First-principles data

Ca2EuIrO6 (calcium europium iridium oxide) in R-3 by DFT (r2SCAN) -> main component Vzz of the EFG tensor at Ir -3.67 ×10²¹ V/m², EFG asymmetry parameter η at the Ir site 0.00
Ba3Zn intermetallic in Pnma by DFT (r2SCAN) -> main component Vzz of the EFG tensor at Zn 1.76 ×10²¹ V/m², EFG asymmetry parameter η at the Zn site 0.84, magnitude of CQ(Zn) 5.20 MHz, Zn NQR frequency ν_NQR (highest line) 1.41 MHz
La6Ir2AsSe3 in C2/m by r2SCAN+rVV10 -> main component Vzz of the EFG tensor at Ir 13.2 ×10²¹ V/m², EFG asymmetry parameter η at the Ir site 0.86, magnitude of CQ(Ir) 261 MHz, Ir NQR frequency ν_NQR (highest line) 146 MHz
LaYIrO6 in P-31c by DFT (r2SCAN) -> main component Vzz of the EFG tensor at Ir 0.27 ×10²¹ V/m², EFG asymmetry parameter η at the Ir site 0.89, magnitude of CQ(Ir) 5.24 MHz, Ir NQR frequency ν_NQR (highest line) 2.94 MHz
Hf4AuPN2 in P-6m2 by DFT (r2SCAN) -> main component Vzz of the EFG tensor at Au -57.3 ×10²¹ V/m², EFG asymmetry parameter η at the Au site 0.00, magnitude of CQ(Au) 758 MHz, Au NQR frequency ν_NQR (highest line) 379 MHz
Ni2PtZn intermetallic in I4/mmm by DFT (r2SCAN) -> main component Vzz of the EFG tensor at Pt -5.35 ×10²¹ V/m², EFG asymmetry parameter η at the Pt site 0.00
Sr3Ir2Zn4 intermetallic in C2/m by DFT (r2SCAN) -> main component Vzz of the EFG tensor at Ir 11.6 ×10²¹ V/m², EFG asymmetry parameter η at the Ir site 0.62, magnitude of CQ(Ir) 230 MHz, Ir NQR frequency ν_NQR (highest line) 122 MHz
Mn2PtTe6 in P-31m by r2SCAN+rVV10 -> main component Vzz of the EFG tensor at Pt 2.05 ×10²¹ V/m², EFG asymmetry parameter η at the Pt site 0.00
SrPdPt2 in R-3m by DFT (r2SCAN) -> main component Vzz of the EFG tensor at Pt -20.0 ×10²¹ V/m², EFG asymmetry parameter η at the Pt site 0.61
Zr2CoPt intermetallic in Amm2 by DFT (r2SCAN) -> main component Vzz of the EFG tensor at Pt 28.6 ×10²¹ V/m², EFG asymmetry parameter η at the Pt site 0.22
Ba6RhPt intermetallic in Amm2 by r2SCAN+rVV10 -> main component Vzz of the EFG tensor at Rh -4.88 ×10²¹ V/m², EFG asymmetry parameter η at the Rh site 0.35, main component Vzz of the EFG tensor at Pt -23.3 ×10²¹ V/m², EFG asymmetry parameter η at the Pt site 0.35
Pd3PtBi4 intermetallic in Cm by DFT (r2SCAN) -> main component Vzz of the EFG tensor at Pt 5.51 ×10²¹ V/m², EFG asymmetry parameter η at the Pt site 0.83
YAuGeTe3 in Cmcm by r2SCAN+rVV10 -> main component Vzz of the EFG tensor at Ge 0.16 ×10²¹ V/m², EFG asymmetry parameter η at the Ge site 0.07, magnitude of CQ(Ge) 0.777 MHz, Ge NQR frequency ν_NQR (highest line) 0.129 MHz
RhPtAl in I4mm by DFT (r2SCAN) -> main component Vzz of the EFG tensor at Pt 4.35 ×10²¹ V/m², EFG asymmetry parameter η at the Pt site 0.00
Y2CoIrAl intermetallic in Imm2 by DFT (r2SCAN) -> main component Vzz of the EFG tensor at Ir -25.5 ×10²¹ V/m², EFG asymmetry parameter η at the Ir site 0.82, magnitude of CQ(Ir) 504 MHz, Ir NQR frequency ν_NQR (highest line) 279 MHz
MgPdPt intermetallic in Pnma by DFT (r2SCAN) -> main component Vzz of the EFG tensor at Pt -5.18 ×10²¹ V/m², EFG asymmetry parameter η at the Pt site 1
Y2Ag3Au2 in Cmmm by DFT (r2SCAN) -> main component Vzz of the EFG tensor at Au 32.1 ×10²¹ V/m², EFG asymmetry parameter η at the Au site 0.96, magnitude of CQ(Au) 424 MHz, Au NQR frequency ν_NQR (highest line) 242 MHz
Rb2TlIrCl6 (rubidium thallium iridium chloride) in Pmmn by r2SCAN+rVV10 -> main component Vzz of the EFG tensor at Ir 0.40 ×10²¹ V/m², EFG asymmetry parameter η at the Ir site 0.05, magnitude of CQ(Ir) 7.87 MHz, Ir NQR frequency ν_NQR (highest line) 3.93 MHz
NiPt2Au in R-3m by DFT (r2SCAN) -> main component Vzz of the EFG tensor at Pt 7.94 ×10²¹ V/m², EFG asymmetry parameter η at the Pt site 0.00
Hg(CF3SO3)2·2H2O in P-1 by r2SCAN+rVV10 -> main component Vzz of the EFG tensor at Hg -39.6 ×10²¹ V/m², EFG asymmetry parameter η at the Hg site 0.15, magnitude of CQ(Hg) 371 MHz, Hg NQR frequency ν_NQR (highest line) 186 MHz
HfCu2Au intermetallic in Pmmn by DFT (r2SCAN) -> main component Vzz of the EFG tensor at Au 10.1 ×10²¹ V/m², EFG asymmetry parameter η at the Au site 0.44, magnitude of CQ(Au) 134 MHz, Au NQR frequency ν_NQR (highest line) 69.1 MHz
Pt4Au in R-3m by DFT (r2SCAN) -> main component Vzz of the EFG tensor at Au -1.09 ×10²¹ V/m², EFG asymmetry parameter η at the Au site 0.00, magnitude of CQ(Au) 14.4 MHz, Au NQR frequency ν_NQR (highest line) 7.19 MHz
Ta2PtTe7 in C2/m by r2SCAN+rVV10 -> main component Vzz of the EFG tensor at Pt 5.19 ×10²¹ V/m², EFG asymmetry parameter η at the Pt site 0.95
BaPtAl4Ge2 (barium platinum aluminum germanide) in R-3m by DFT (r2SCAN) -> main component Vzz of the EFG tensor at Pt -12.8 ×10²¹ V/m², EFG asymmetry parameter η at the Pt site 0.00
Sr8AuZn2 intermetallic in P-1 by DFT (r2SCAN) -> main component Vzz of the EFG tensor at Au 9.33 ×10²¹ V/m², EFG asymmetry parameter η at the Au site 0.77, magnitude of CQ(Au) 123 MHz, Au NQR frequency ν_NQR (highest line) 67.4 MHz, main component Vzz of the EFG tensor at Zn 1.42 ×10²¹ V/m², EFG asymmetry parameter η at the Zn site 0.83
CaPd3Au2 intermetallic in P6/mmm by DFT (r2SCAN) -> main component Vzz of the EFG tensor at Au -23.7 ×10²¹ V/m², EFG asymmetry parameter η at the Au site 0.00, magnitude of CQ(Au) 313 MHz, Au NQR frequency ν_NQR (highest line) 156 MHz
Mg2PdPt in Cmmm by DFT (r2SCAN) -> main component Vzz of the EFG tensor at Pt 14.2 ×10²¹ V/m², EFG asymmetry parameter η at the Pt site 0.43
Mo2CoIr intermetallic in Pmm2 by DFT (r2SCAN) -> main component Vzz of the EFG tensor at Ir -4.90 ×10²¹ V/m², EFG asymmetry parameter η at the Ir site 0.67
La3RuPt in Pnma by DFT (r2SCAN) -> main component Vzz of the EFG tensor at Pt -16.8 ×10²¹ V/m², EFG asymmetry parameter η at the Pt site 0.13
Sc6PtBi2 in P-62m by DFT (r2SCAN) -> main component Vzz of the EFG tensor at Pt 22.9 ×10²¹ V/m², EFG asymmetry parameter η at the Pt site 0.00, main component Vzz of the EFG tensor at Bi -1.26 ×10²¹ V/m², magnitude of CQ(Bi) 12.9 MHz, Bi NQR frequency ν_NQR (highest line) 2.14 MHz
Rb3HgZn2F9 in P-3m1 by DFT (r2SCAN) -> main component Vzz of the EFG tensor at Hg -3.74 ×10²¹ V/m², EFG asymmetry parameter η at the Hg site 0.00, magnitude of CQ(Hg) 35.0 MHz, Hg NQR frequency ν_NQR (highest line) 17.5 MHz
Ba3SrIrO6 (barium strontium iridium oxide) in R-3c by DFT (r2SCAN) -> main component Vzz of the EFG tensor at Ir -29.1 ×10²¹ V/m², EFG asymmetry parameter η at the Ir site 0.40, magnitude of CQ(Ir) 574 MHz, Ir NQR frequency ν_NQR (highest line) 294 MHz